Calculated properties

HSE06 on r2SCAN geometries gives an In atom (bonded to 5 O; 2.72 Å from the defect) at interstitial H (charge -1; as a hydroxyl; nearest metals Zn at 2.3 Å, In at 2.6 Å, In at 2.7 Å, In at 2.8 Å and Ga at 2.9 Å) in low-density a-InGaZnO4 (ρ = 4.75 g/cm³) (remark: such values missed their lab check, which had only other elements; a learned potential made the glass; metals trap two of the electrons, and in HSE06 such forms are almost never as stable as charge +1; includes a lasting rearrangement of the glass) a ¹¹⁵In quadrupolar coupling constant C_Q of -191 MHz.

transition-state theory on r2SCAN+rVV10 gives the reaction O-H* + HfCp2Me2 → O-Hf(C5H5)2Me* + CH4 (first ligand exchange) on hydroxylated (-111) surface of monoclinic HfO2, bearing 2.3 terminal and 2.3 bridging OH groups per square nanometre (cell cross-section 1.31 nm² parallel to the surface) (remark: this method missed its lab check on barriers) a base-10 logarithm of the rate constant (s⁻¹) at 100 °C, with the adsorbed state as the initial state of 8.5, a base-10 logarithm of the rate constant (s⁻¹) at 200 °C, with the adsorbed state as the initial state of 9.4, a base-10 logarithm of the rate constant (s⁻¹) at 300 °C, with the adsorbed state as the initial state of 10.0 and a base-10 logarithm of the rate constant (s⁻¹) at 400 °C, with the adsorbed state as the initial state of 10.4.

HISS gives O vacancy with added H near the amorphous HfO2/amorphous InGaZn4O7 interface (0.1 Å from interface 2 on the amorphous InGaZn4O7 side) (remark: one site in one model; a lower structure may be missing; the passivant doesn't stay bonded at the defect; includes a wider rearrangement of the stack; its depth differs with its charge; not checked against measurements) a binding energy of H relative to a free H atom (positive if bound), Fermi level at the VBM of amorphous InGaZn4O7 of 6.18 eV, an energy gain on capture of a free H atom (positive if bound), Fermi level at the centre of the a-InGaZn4O7 gap of 4.48 eV and an energy required to remove the H atom to a free atom, with the Fermi level at the CBM of amorphous InGaZn4O7 of 2.79 eV.

transition-state theory on rev-vdW-DF2//r2SCAN+rVV10 predicts that (benzene)(1,3-cyclohexadiene)ruthenium adsorbed on a full inhibitor layer of (dimethylamino)trimethylsilane (bound by SiMe3(NMe2) + H* → SiC3H9* + C2H7N; 2.8 per nm²), less one molecule per cell, on amorphous SiO2 with 4.1 OH/nm² (cell footprint 1.45 nm²) (remark: not checked against measurements; one patch of a glass that a learned potential made; the slab has a lower form; with estimated vibrations) has a log10 of the molecular desorption rate constant in s⁻¹ at 150 °C of 12.2.